When Ce1 K1 Se3 Zn1 (space group Cmcm) is calculated with r²SCAN+rVV10, the magnitude of the Zn quadrupole coupling constant is 12.4 MHz and the highest Zn NQR frequency is 3.68 MHz.
When Ba8 Ca1 Cu12 O24 Y3 (space group C2/m) is calculated with r²SCAN+U, the net magnetic moment μ is 0.00 μB per atom.
When Ca2 Li3 Nb1 O6 (space group C2/m) is calculated with r²SCAN, the heat of formation is -2.78 eV/atom.
We ran r²SCAN+rVV10 on C7H7BrN2S (space group P-1) and found that its occupation n_2p per C atom is 2.7, its occupied C 2p band centre relative to the VBM is -5.13 eV, its occupation n_1s per H atom is 0.6, its occupied H 1s band centre relative to the VBM is -6.72 eV, its occupation n_2p per N atom is 3.9 and its occupied N 2p band centre relative to the VBM is -5.87 eV.